{"compound": "Hf2N2Te", "space_group": "P42/nmc", "method": "r²SCAN", "density [g/cm³]": 8.88, "cohesive energy [eV/atom]": 6.57}
{"compound": "Mn2Lu2O7", "space_group": "Fd-3m", "method": "r²SCAN", "density [g/cm³]": 8.08, "energy above competing phases [meV/atom]": -81, "cohesive energy [eV/atom]": 6.11}
{"compound": "W3ZrSr2Ba2O6N6", "space_group": "R-3m", "method": "r2SCAN+rVV10", "density [g/cm³]": 7.99, "energy above competing phases [meV/atom]": 37, "cohesive energy [eV/atom]": 6.40}
{"compound": "K2C2O4·H2O", "space_group": "C2/c", "method": "r²SCAN", "density [g/cm³]": 2.20, "energy above competing phases [meV/atom]": 46, "cohesive energy [eV/atom]": 4.77}
{"compound": "Mg24HgZn7O32", "space_group": "Pm-3m", "method": "r²SCAN", "density [g/cm³]": 4.73, "energy above competing phases [meV/atom]": 49, "cohesive energy [eV/atom]": 4.78}
{"compound": "SnSO4", "space_group": "Cmcm", "method": "r²SCAN", "density [g/cm³]": 3.96, "energy above competing phases [meV/atom]": 117, "cohesive energy [eV/atom]": 4.32, "observed": "SnSO4 (Pnma): density 4.15 g/cm³"}
{"compound": "MgAu2SnO4", "space_group": "C2/c", "method": "r²SCAN", "density [g/cm³]": 9.33, "cohesive energy [eV/atom]": 4.36}
{"compound": "SeO2", "space_group": "P212121", "method": "r2SCAN+rVV10", "density [g/cm³]": 4.02, "cohesive energy [eV/atom]": 3.50, "observed": "SeO2 (selenolite, P42/mbc): density 4.16 g/cm³ (calculated from X-ray cell)"}
{"compound": "Fe", "space_group": "Im-3m", "system": "without spin polarization", "method": "r²SCAN", "density [g/cm³]": 9.14, "cohesive energy [eV/atom]": 3.61, "states at Fermi level [per eV per atom]": 2.646, "observed": "Fe (Im-3m): density 7.8 g/cm³ (99.98% pure), cohesive energy 4.29 eV per atom (0 K)"}
{"compound": "Ru8Y3CsGe4Si2As2", "space_group": "P4/mmm", "method": "r²SCAN", "density [g/cm³]": 7.37, "energy above competing phases [meV/atom]": 14, "cohesive energy [eV/atom]": 5.42, "states at Fermi level [per eV per atom]": 0.42}
{"compound": "In27Sc36Na6Cs5Te74", "space_group": "R3", "method": "r2SCAN+rVV10", "density [g/cm³]": 5.46, "energy above competing phases [meV/atom]": 57, "cohesive energy [eV/atom]": 3.92, "states at Fermi level [per eV per atom]": 0.04}
{"compound": "La4CsAs2Te3", "space_group": "R-3m", "method": "r²SCAN", "density [g/cm³]": 5.69, "energy above competing phases [meV/atom]": 32, "cohesive energy [eV/atom]": 4.71, "states at Fermi level [per eV per atom]": 0.30}
{"compound": "MgNdCsTe3", "space_group": "Cmcm", "method": "vdW-DF-cx", "density [g/cm³]": 5.00, "energy above competing phases [meV/atom]": 10}
{"compound": "Al2Au6Mn", "space_group": "C2/m", "method": "r²SCAN", "density [g/cm³]": 14.37, "energy above competing phases [meV/atom]": 5, "cohesive energy [eV/atom]": 3.75, "states at Fermi level [per eV per atom]": 0.27}
{"compound": "SnIr2Sb4Te", "space_group": "Pnnm", "method": "r²SCAN", "density [g/cm³]": 9.08, "energy above competing phases [meV/atom]": 1, "cohesive energy [eV/atom]": 4.16}
{"compound": "AsO2", "space_group": "P21", "method": "r2SCAN+rVV10", "density [g/cm³]": 3.87, "energy above competing phases [meV/atom]": 50, "cohesive energy [eV/atom]": 4.15}
{"compound": "SnB6", "space_group": "P3m1", "method": "r²SCAN", "density [g/cm³]": 3.82, "energy above competing phases [meV/atom]": 79, "cohesive energy [eV/atom]": 5.69, "states at Fermi level [per eV per atom]": 0.06}
{"compound": "Zn4CuNi3", "space_group": "I4/mmm", "method": "r²SCAN", "density [g/cm³]": 8.84, "energy above competing phases [meV/atom]": 5, "cohesive energy [eV/atom]": 3.18, "states at Fermi level [per eV per atom]": 0.31}
{"compound": "MgSbF5", "space_group": "P21/c", "method": "r²SCAN", "density [g/cm³]": 4.17, "energy above competing phases [meV/atom]": 39, "cohesive energy [eV/atom]": 4.26}
{"compound": "Sb2TeSe2", "space_group": "R3m", "method": "r2SCAN+rVV10", "density [g/cm³]": 6.05, "energy above competing phases [meV/atom]": 9, "cohesive energy [eV/atom]": 2.93}
{"compound": "BePd4I", "space_group": "I4/mmm", "method": "r²SCAN", "density [g/cm³]": 8.99, "energy above competing phases [meV/atom]": 79, "cohesive energy [eV/atom]": 3.82, "states at Fermi level [per eV per atom]": 0.68}
{"compound": "BaZr4Ti22Tc24", "space_group": "P4/mmm", "method": "r²SCAN", "density [g/cm³]": 7.60, "energy above competing phases [meV/atom]": 47, "cohesive energy [eV/atom]": 5.90, "states at Fermi level [per eV per atom]": 0.84}
{"compound": "IrBaAs2", "space_group": "P21/m", "method": "r²SCAN", "density [g/cm³]": 8.18, "energy above competing phases [meV/atom]": 82, "cohesive energy [eV/atom]": 4.53, "states at Fermi level [per eV per atom]": 0.42}
{"compound": "NdCsTeSe", "space_group": "R3m", "method": "r²SCAN", "density [g/cm³]": 5.24, "energy above competing phases [meV/atom]": 13}